First-principles data

According to PBEsol, Al1 Ga1 P2 in P4̄m2 has a transverse elastic wave velocity in the polycrystal of 3.893 km s⁻¹ and a Debye temperature from elastic wave velocities of 472.3 K. According to PET-OMAD-S (machine-learned potential), O1 Te3 Zn4 in P4̄3m has a transverse elastic wave velocity in the polycrystal of 2.178 km s⁻¹ and a Debye temperature from elastic wave velocities of 254.7 K. At the PBEsol level, Ba3 F8 Pb1 in Pm3̄m shows a transverse elastic wave velocity in the polycrystal of 2.096 km s⁻¹ and a Debye temperature from elastic wave velocities of 263.9 K. At the PET-OMAD-S (machine-learned potential) level, Hg1 Se2 Zn1 in P4̄m2 shows a transverse elastic wave velocity in the polycrystal of 1.726 km s⁻¹ and a Debye temperature from elastic wave velocities of 196.3 K. According to PBEsol, Al1 As1 In1 P1 in P3m1 ((0001) in-plane biaxial strain of +0.75%) has a transverse elastic wave velocity in the polycrystal of 2.842 km s⁻¹ and a Debye temperature from elastic wave velocities of 325.3 K. According to PBEsol, Zn2STe in P3m1 (-1% biaxial strain in the (0001) plane) has a transverse elastic wave velocity in the polycrystal of 2.275 km s⁻¹ and a Debye temperature from elastic wave velocities of 266.2 K. According to PBEsol, Cl1 In1 in Cmcm has a transverse elastic wave velocity in the polycrystal of 1.362 km s⁻¹ and a Debye temperature from elastic wave velocities of 150.6 K. At the PBEsol level, Ca4 O1 S3 in Pm3̄m shows a transverse elastic wave velocity in the polycrystal of 4.110 km s⁻¹ and a Debye temperature from elastic wave velocities of 494.7 K.